compound  space group  case  functional  remark  result
ZrSi  Cmcm  Zr on Si's site  LAK + defect scattering theory  not checked against measurements  residual resistivity in the dilute limit (averaged over directions) 77.3 μΩ cm per at.%
orthorhombic TiSi2  Fddd  substitutional P (P_Ti) in the off-centre configuration, axes labelled so that c > b > a  r2SCAN + defect scattering theory  not checked against measurements  residual resistivity in the dilute limit (averaged over directions) 30.3 μΩ cm per at.%; residual resistivity in the dilute limit (along a) 30.5 μΩ cm per at.%; residual resistivity in the dilute limit (along b) 29.3 μΩ cm per at.%; residual resistivity in the dilute limit (along c) 31.1 μΩ cm per at.%
orthorhombic NiSi  Pnma  point defect B_{i}  RPBE + defect scattering theory  not checked against measurements  residual resistivity in the dilute limit (averaged over directions) 11.1 μΩ cm per at.%
cubic Al2Ca  Fd-3m  point defect Al_{Ca}  PBEsol + defect scattering theory  not checked against measurements  residual resistivity in the dilute limit 6.06 μΩ cm per at.%